Crystal; System; Method; Clamped-ion piezoelectric constant e33 [C/m²]; Internal-strain part of the piezoelectric constant e33 [C/m²]; Clamped-ion elastic constant C33 [GPa]
polar orthorhombic (Pca21) ZrO2 with Co on 3.12% of the cation sites and compensating vacancies on 1.56% of the O sites; stress-free, one quasi-random Zr31CoO63 cell, single domain, axis 1 the long one and 3 along the polarization as counted from fluorite; r2SCAN+rVV10; 0.63; -2.15; 417
wurtzite AlN with 8.33% Zn and 8.33% Ge on the cation sublattice; cell and ions relaxed to zero stress, one Al40Zn4Ge4N48 SQS cell, single ferroelectric domain; r2SCAN+rVV10; -0.49; 1.87; 473